First-principles data

WTeS on MoSi2N4 | HSE06 with r²SCAN's spin-orbit shift | calculated energy gap of MoSi2N4 2.396 eV | calculated energy gap of WTeS 1.649 eV